DFT results

Formula	Space group	System	Theory	Remark	Result
Mo2NiCo	P4/mmm	on the lattice of Mo2RhCo	v2-sregTM	-	DOS near E_F (about ±0.2 eV) 0.774 states/eV per atom; spin polarisation of the electronic states near the Fermi level 27.82 %; maximum local spin moment 1.025 Bohr magnetons
B19 WIr	Pmma	-	optB88-vdW	-	DOS near E_F (about ±0.2 eV) 0.631 states/eV per atom; ⟨v_F⟩ 5.511 10⁵ m/s
W	P63/mmc	-	hybrid DFT (HSE06)	-	DOS near E_F (about ±0.2 eV) 0.675 states/eV per atom; ⟨v_F⟩ 6.176 10⁵ m/s; total-energy difference E − E_Pm-3n 516.5 meV atom⁻¹
NbIr2Co	P4/mmm	-	SevenNet-0 (machine-learned potential)	without LO-TO splitting	maximum zone-center phonon frequency (no LO-TO splitting) 173 cm^-1
CaCoS2O8	C2/m	-1% uniaxial strain along [100]	hybrid DFT (HSE06)	-	magnetization M 0.2 μ_B/atom
Sr2Li2STeF2	P4mm	-	B3LYP	-	strong optical absorption onset E_onset at 10 μm⁻¹ 5.127 eV; spectral reflectance at 589 nm 11.58 %; index of refraction at 589 nm 2.031; imaginary refractive index (589 nm) 0.000; index of refraction at 193 nm 2.769; imaginary refractive index (193 nm) 1.624
Mo3Ru3AgAl	Pmm2	-	TM	-	ΔE_f 0.2 eV/atom
Na5H4F	R-3m	-0.5% biaxial strain in the (0001) plane	vdW-DF	-	electron band mass 0.53 mₑ